Computed values

When the oxygen-titanium pair (O_N–Ti_Al) in wurtzite AlN (charge -1, spin 3/2, about C1 symmetry, nucleus: Al with 1 O at 1.80 Å and 3 N at 1.86 to 1.88 Å, 3.21 Å from the atom with the most spin) is calculated with PBEsol on HSE06 geometries, the aluminum-27 nuclear quadrupole coupling eQV_zz/h is 6.78 MHz and the atomic spin population (Voronoi partitioning) is 0.016 electrons.